fluorinated m-ZrO$_{2}$(-111) with 18.0 F/nm², reaction Zr* + 4 F* + 4 Ga(NMe2)3(g) → Zr vacancy + Zr(NMe2)4(g) + 4 GaF(NMe2)2(g) at a top Zr atom (originally bonded to 6 F; already out on the surface, 6.4 Å from its lattice site), restructured surface, 1.33 nm² supercell
functional: rev-vdW-DF2//r2SCAN+rVV10
remark: r2SCAN+rVV10 missed its lab check on which materials etch; the surface has many rebuilt forms, and lower ones may exist; the surface is metastable, as it has a lower form
energy of the overall reaction per atom removed: 3.95 eV